First-principles data

Compound & Symmetry & System & Functional & Remark & Result \\
\hline
zinc-blende SiGe & F-43m & point defect $\mathrm{Hg_{Si}}$, an ordered alloy, net spin 3 μB at charge +1 and 2 μB at charge 0 & HSE06 & the spin is unsure & (+/0) donor level above the valence band 0.07 eV; (+/0) donor level below the conduction band 1.02 eV \\
beta-Si$_{3}$N$_{4}$ & - & ($\mathrm{P_{Si}}$–$\mathrm{B_{Si}}$) defect complex, charge +1, spin 1/2, about C1 symmetry, nucleus: Si with 4 N at 1.72 to 1.77 Å, 3.25 Å from the atom with the most spin & PBEsol on HSE06 geometries & - & integrated spin magnetization in the atom's Voronoi volume 0.001 electrons \\